Computed values

r2SCAN gives Ti$_{3}$SiB$_{5}$ (space group #63) a magnetic moment of 0.0 μB per atom. r2SCANh gives Zn16OsSi15N32 (space group P1) a magnetic moment of 0.0 μB per atom. r2SCAN predicts that the niobium gold carbide Nb$_{2}$Au$_{2}$C (space group #164) has a magnetic moment of 0.0 μB per atom. r2SCANh predicts that Ga$_{9}$In$_{9}$AuCu$_{17}$O$_{36}$ (space group #156) has a magnetic moment of 0.0 μB per atom.